DFT results

orthorhombic CaHfO3 (Pnma) by DFT (r2SCAN) -> density 6.98 g/cm³, energy above competing phases -38 meV/atom, cohesive energy 7.05 eV/atom
LaCaAsTe (P21/m, No. 11) by DFT (PBE) -> density 5.06 g/cm³, energy above competing phases 52 meV/atom, cohesive energy 4.44 eV/atom